At the PBEsol on HSE06 geometries level, an Ag-on-Si substitution (AgSi) in 3C-SiC (3C polytype, charge 0, spin 3/2, about Td symmetry) shows a net spin on all the Ag atoms of 0.44 electrons, a net spin on all the C atoms of 2.25 electrons and a net spin on all the Si atoms of 0.31 electrons.